Simulation summary

Sn2BaAs2 (P6_3/mmc, No. 194) was studied in r2SCAN+rVV10, where its net magnetic moment μ equals 0.00 μB per atom.

Within r²SCAN, Fe4TaP2 (P4_2/mnm, No. 136) is found to have an average volume per atom of 12.0 Å³/atom.